[DFT-LDA] platinum(110) surface (space group Fm3̄m, No. 225), film thickness 20.8 Å: near-Fermi-level density of states (DOS, window half-width ≈ 0.2 eV) = 1.788 states/eV per atom
[r²SCAN] CoCuAl2, (110) film, about 10 Å thick: near-Fermi-level density of states (DOS, window half-width ≈ 0.2 eV) = 0.337 states/eV per atom, maximum local spin moment = 1.108 μB
[DFT-LDA] Si4C (space group R3m), (11-20) surface, 7.0 Å film: near-Fermi-level density of states (DOS, window half-width ≈ 0.2 eV) = 0.173 states/eV per atom
[GGA-PBE] rhombohedral elemental bismuth(112̄0) surface, film thickness 9.2 Å (remark: doubtful): near-Fermi-level density of states (DOS, window half-width ≈ 0.2 eV) = 0.241 states/eV per atom
[DFT-LDA] YSn3 (space group Pm-3m) (remark: doubtful): near-Fermi-level density of states (DOS, window half-width ≈ 0.2 eV) = 0.476 states/eV per atom
[GGA-PBEsol] BCoFe(110) surface (space group Fmmm, No. 69), film thickness 3.5 Å: near-Fermi-level density of states (DOS, window half-width ≈ 0.2 eV) = 0.826 states/eV per atom, spin polarization near the Fermi level = -46.47 %, maximum local spin moment = 2.328 μB
[GGA-PBEsol] Ge₂NiPd(100) surface (space group Pmn2₁, No. 31), film thickness 7.0 Å: near-Fermi-level density of states (DOS, window half-width ≈ 0.2 eV) = 0.467 states/eV per atom
[vdW-DF-cx] AlCu(112̄0) surface (space group P6̄m2, No. 187), film thickness 4.1 Å: near-Fermi-level density of states (DOS, window half-width ≈ 0.2 eV) = 0.432 states/eV per atom
[DFT-LDA] NbS₄W (space group Cm, No. 8), sheet, thickness of 2 layers: near-Fermi-level density of states (DOS, window half-width ≈ 0.2 eV) = 0.497 states/eV per atom
[r²SCAN] ordered PtGe₀.₅Si₀.₅(100) surface (space group Pmma, No. 51), film thickness 5.0 Å: near-Fermi-level density of states (DOS, window half-width ≈ 0.2 eV) = 0.149 states/eV per atom
[r²SCAN+D3(BJ)] GaSb (space group I-4m2): near-Fermi-level density of states (DOS, window half-width ≈ 0.2 eV) = 0.354 states/eV per atom, mean carrier speed at the Fermi energy = 12.83 10⁵ m/s
[GGA-PBEsol] INTa (space group P3m1, No. 156), sheet, 1 monolayer: near-Fermi-level density of states (DOS, window half-width ≈ 0.2 eV) = 0.572 states/eV per atom
[DFT-LDA] orthorhombic MnCoSi (space group Pnma), (100) surface, 5.7 Å film: near-Fermi-level density of states (DOS, window half-width ≈ 0.2 eV) = 0.694 states/eV per atom, spin polarization near the Fermi level = -24.84 %, maximum local spin moment = 3.613 μB
[r²SCAN] Nb₃V(100) surface (space group Pmma, No. 51), film thickness 6.4 Å: near-Fermi-level density of states (DOS, window half-width ≈ 0.2 eV) = 1.599 states/eV per atom
[PW91] ordered Hf₀.₄Zr₀.₂Ti₀.₄N(110) surface (space group I4/mmm, No. 139), film thickness 6.6 Å: near-Fermi-level density of states (DOS, window half-width ≈ 0.2 eV) = 0.374 states/eV per atom
[revPBE+D3(BJ)] copper monoxide(101) surface (space group P4₂/mmc, No. 131), film thickness 10.1 Å: near-Fermi-level density of states (DOS, window half-width ≈ 0.2 eV) = 0.599 states/eV per atom